| formula | space group | theory | result |
|---|---|---|---|
| tetragonal intermetallic Hf5MnZn4 | #123 | r²SCAN | dNN(Hf–Mn) 2.74 Å; dNN(Hf–Zn) 2.83 Å |
| BaAu2GeTe2S2 | C2 | r2SCAN+rVV10 | dNN(Ge–S) 2.25 Å; dNN(Au–S) 2.36 Å; dNN(Au–Te) 2.59 Å; dNN(Ba–S) 3.30 Å |